First-principles data

| formula | symmetry | system | functional | result |
|---|---|---|---|---|
| SnGe5 | Cm | In_Sn, sublattice concentration 1/6 | r2SCAN | unit-cell parameter a 7.093 Å; b-axis length 12.31 Å; unit-cell parameter c 6.759 Å; ⟨dNN⟩ (dopant site, 4-fold coordination) 2.615 Å; volumetric strain based on volume per atom -0.256 % |
| Ba3ScO | Pm-3m | - | r2SCAN | unit-cell parameter a 5.594 Å; ρ 4.486 g/cm³; avg. NN distance rNN 3.029 Å; average bond length from Sc to its 12 closest atoms 3.956 Å |
| Zr3O | R-3c | Sn_Zr, sublattice concentration 1/24 | r2SCAN | unit-cell parameter a 5.652 Å; unit-cell parameter c 15.57 Å; ⟨dNN⟩ (dopant site, 2-fold coordination) 2.698 Å; volumetric strain based on volume per atom 0.221 % |
| Rb2CaThSe4 | P2/m | Gd substituting for Th, 1 in 4 | PBEsol | unit-cell parameter a 7.392 Å; b-axis length 4.300 Å; unit-cell parameter c 8.243 Å; ⟨dNN⟩ (dopant site, 6-fold coordination) 2.893 Å; volumetric strain based on volume per atom -0.755 % |
| CdAlSbSe | R3m | Bi_Sb, sublattice concentration 1/16 | r2SCAN | unit-cell parameter a 4.355 Å; unit-cell parameter c 21.26 Å; ⟨dNN⟩ (dopant site, 4-fold coordination) 2.742 Å; volumetric strain based on volume per atom 0.300 % |
| Rb2LiInF6 | Fm-3m | Ba substituting for Rb, 1 in 8 | r2SCAN | unit-cell parameter a 8.420 Å; ⟨dNN⟩ (dopant site, 12-fold coordination) 2.861 Å; volumetric strain based on volume per atom 1.384 % |
| K2NaFeO3 | Cmme | As_O (next to 1 Fe), sublattice concentration 1/12 | HSE06 | unit-cell parameter a 6.246 Å; b-axis length 11.21 Å; unit-cell parameter c 6.995 Å; avg. dopant–NN distance 2.381 Å; volumetric strain based on volume per atom 6.879 % |
| Ti3Pt2NiGe3 | Imm2 | - | HSE06 | unit-cell parameter a 4.114 Å; b-axis length 12.34 Å; unit-cell parameter c 5.854 Å; ρ 9.056 g/cm³; avg. NN distance rNN 2.479 Å; average bond length from Ti to its 10 closest atoms 2.759 Å |
| chalcopyrite silver gallium telluride | - | Al_Ag, sublattice concentration 1/8 | r2SCAN | unit-cell parameter a 6.390 Å; unit-cell parameter c 12.20 Å; ⟨dNN⟩ (dopant site, 4-fold coordination) 2.663 Å; volumetric strain based on volume per atom 1.425 % |
| CaZr2TeO8 | Cmmm | P_O (next to 1 Ca, 1 O and 2 Zr), 12.5% P doping | r2SCAN | unit-cell parameter a 6.702 Å; b-axis length 8.092 Å; unit-cell parameter c 6.660 Å; ⟨dNN⟩ (dopant site, 4-fold coordination) 2.770 Å; volumetric strain based on volume per atom 17.45 % |
| Tl2SnTe5 | Fmmm | Bi_Te (4-fold site), sublattice concentration 1/20 | r2SCAN | unit-cell parameter a 12.02 Å; b-axis length 12.11 Å; unit-cell parameter c 15.33 Å; ⟨dNN⟩ (dopant site, 4-fold coordination) 3.086 Å; volumetric strain based on volume per atom 0.381 % |
| Ir7Co | Fm-3m | - | r2SCAN | unit-cell parameter a 7.641 Å |
| RhPd4Ni4 | I4/mmm | - | PBEsol | unit-cell parameter a 7.932 Å; unit-cell parameter c 3.658 Å; ρ 11.02 g/cm³; avg. NN distance rNN 2.581 Å; smallest interatomic separation 2.580 Å |
| TiRuAl2 | F-43m | Sc_Ti, sublattice concentration 1/16 | r2SCAN | unit-cell parameter a 6.128 Å; ⟨dNN⟩ (dopant site, 8-fold coordination) 2.723 Å; volumetric strain based on volume per atom 0.557 % |
| NbWSe3Te | P3m1 | - | r2SCAN+rVV10 | unit-cell parameter a 3.437 Å; unit-cell parameter c 26.59 Å |
| Fe2Pt5Ni7 | P4/mmm | Zn_Ni (site 3 of 4), 14.3% Zn doping | r2SCAN | unit-cell parameter a 2.732 Å; unit-cell parameter c 23.97 Å; ⟨dNN⟩ (dopant site, 12-fold coordination) 2.686 Å; volumetric strain based on volume per atom 1.132 % |